Simulation summary

monoclinic Mo₂TiTe₆ (space group C2/m)
functional: TM
mean density of states in a window of roughly ±0.2 eV centred on EF: 0.402 states/eV per atom

orthorhombic Mo₂ReSnS₈ (space group Pmm2), Pmm2 order with 57% unlike pairs
functional: r²SCAN
mean density of states in a window of roughly ±0.4 eV centred on EF: 0.323 states/eV per atom

triclinic C₁₂H₁₀N₂Te₂ (space group P1), at 4.5 GPa
functional: r2SCAN+D3(BJ)
largest C–ligand distance in the first coordination shell: 1.490 Å
volume change: -16.84 %

orthorhombic AgCu₂GaTe₄ (space group Amm2)
functional: GGA-PBEsol
mean density of states in a window of roughly ±0.4 eV centred on EF: 0.472 states/eV per atom
configurational energy (I4̄2m ordering taken as zero): 5.083 meV atom⁻¹